At the DFT (r2SCAN) level, an O atom (bonded to 2 In and 1 Ga; 3.20 Å from the defect) at interstitial H (charge +1; as a hydroxyl; nearest metals In at 2.6 Å, In at 2.6 Å, In at 3.0 Å, In at 3.1 Å and In at 3.2 Å) in amorphous 10:1:1 indium-gallium-zinc oxide (remark: not checked against measurements; a learned potential made the glass; includes a lasting rearrangement of the glass; without the cell's charged background, about 0.2 eV higher per unit of positive charge; with the core hole its sign may differ) shows an initial-state oxygen 1s core-electron binding energy minus its mean value in the film without defects of -0.04 eV and a change in the atom's initial-state O 1s binding energy on introducing the defect of -0.04 eV.
According to r2SCAN+rVV10, graphitic-like hexagonal GaN (planarity enforced) with all-Sc cation columns along c making up 41.7% of the cation sites (supercell of Ga28Sc20N48, σ_ij = 0 for all components) has an average effective coordination number of Ga of 4.2, a d_mean(Ga), bond length of 2.011 Å, an average effective coordination number of Sc of 4.7, a d_mean(Sc), bond length of 2.135 Å, an average effective coordination number of N of 4.3 and a d_mean(N), bond length of 2.059 Å.